Computed values

PON (space group P222_1, no. 17) / r²SCAN / atomic volume 12.6 A^3/atom
RbLuO2 (space group R-3m, no. 166), temperature: 300 / Boltzmann equation in PET-MAD, on a structure that the potential relaxed and DFT didn't / mean lattice thermal conductivity κ_L at 300 K (BTE, machine learning potential) 9.33 W m⁻¹ K⁻¹ / MLIP-BTE lattice thermal conductivity κ_L in the best-conducting direction at 300 K 11.17 W m⁻¹ K⁻¹ / lattice thermal conductivity along the least conductive direction at 300 K (BTE, machine-learned potential) 5.66 W m⁻¹ K⁻¹ / ratio of maximum to minimum directional lattice thermal conductivity at 300 K from the Boltzmann transport equation with a machine learning interatomic potential 1.97 / directionally averaged lattice thermal conductivity κ_L of the isotopically pure crystal at 300 K from the phonon BTE with an ML potential 9.41 W m⁻¹ K⁻¹ / average fractional linewidth Γ/ω at T = 300 K from the phonon BTE with an ML potential 1.9 %
Ti4O5 (space group I4/m), compare: mixture / PBE / PBE-optimized volume 10.19 A^3/atom / ΔE_f (PBE) -2.697 eV atom⁻¹
C49 HfSi2 / r2SCAN, harmonic / lowest Γ-point optical phonon frequency (r2SCAN, negative if imaginary) 112 cm^-1 / highest zone-centre mode frequency from r²SCAN, neglecting LO–TO splitting 454 cm^-1 / softest cell-doubling zone-boundary phonon in r2SCAN (imaginary frequencies given as negative) 75 cm^-1 / largest-magnitude imaginary frequency in the r2SCAN phonon spectrum (shown as negative, 0 if none) 0 cm^-1 / highest lattice vibrational frequency from the r2SCAN meta-GGA 460 cm^-1 / centre of gravity of the r²SCAN vibrational density of states 246 cm^-1
SnWO4 (space group P21/c) / HSE06 / calculated VBM–CBM gap 3.14 eV [measured: SnWO4 (β (cubic), P213): band gap 2.7 eV (direct, approximate)]
NbAlB4 (space group P6/mmm, no. 191) / r²SCAN / ΔH_f -0.41 eV atom⁻¹
ZrGeTe3Se (space group P2_1/m, no. 11) / HSE06 / calculated minimum direct energy gap 0.42 eV / calculated SOC-corrected band gap 0.37 eV
perovskite-type RbTaO3 / a calculation of effective masses (r2SCAN on HSE06's structure, without spin-orbit coupling) / average hole effective mass 2.09 mₑ / DOS effective mass of electrons m_de 1.76 mₑ / minimum directional electron effective mass 0.46 mₑ / electron effective mass in the heaviest direction 0.46 mₑ / energy separation to the next conduction band at the CBM 0.00 eV / valence-band DOS effective mass 7.65 mₑ
BaTi2Se4 (space group P2/m, no. 10) / PBEsol / ΔH_f -1.38 eV atom⁻¹
LiBa2CuAs2 (space group Pmma, no. 51) / r2SCAN, averaged at 300 K / average hole effective mass 0.34 mₑ
corundum-type Ga2O3 / HSE06 / ΔH_f -1.93 eV atom⁻¹ [measured: Ga2O3 (C2/m): formation enthalpy -1080 kJ/mol]
B2AsP (space group R3m, no. 160) / r²SCAN / calculated Kane energy parameter of the lowest vertical band-to-band transition 0.62 eV
SrZnNF (space group P2/c, no. 13) / r²SCAN / ΔH_f -1.77 eV atom⁻¹
Lu2IrPt (space group P4/mmm, no. 123) / r²SCAN / atomic volume 19.1 A^3/atom
CaFeO3 (space group P2_1/c, no. 14) / HSE06 / atomic volume 10.6 A^3/atom
Ca2BeSi3N6 (space group P1, no. 1) / PBE / ΔH_f -1.20 eV atom⁻¹